In-Ga-O in the amorphous phase (In:Ga at. ratio 3:1), In atom (neighbours O at 2.03, 2.10, 2.10, 2.20 and 2.34 Å; nearest metal Ga at 3.19 Å; 2.36 Å from the defect) at an O vacancy (charge +2; the missing O was bonded to 2 In and 2 Ga; nearest metals Ga at 2.2 Å, Ga at 2.3 Å, In at 2.3 Å, In at 2.4 Å and Ga at 3.6 Å) by LAK on r2SCAN geometries (remark: such values missed their lab check, which had only other elements; a learned potential made the glass) -> indium-115 quadrupolar coupling C_Q -251 MHz, asymmetry parameter of the nuclear quadrupole interaction 0.66
In-Zn-O in the amorphous phase (In:Zn at. ratio 2:1), In atom (bonded to 6 O; 3.57 Å from the defect) at interstitial H (charge -1; as H on metal; nearest metals In at 1.9 Å, In at 2.0 Å, Zn at 2.5 Å, Zn at 2.8 Å and In at 3.0 Å) by r2SCAN (remark: such values missed their lab check, which had only other elements; a learned potential made the glass; usually not the lowest form at this charge) -> indium-115 quadrupolar coupling C_Q 158 MHz, asymmetry parameter of the nuclear quadrupole interaction 0.64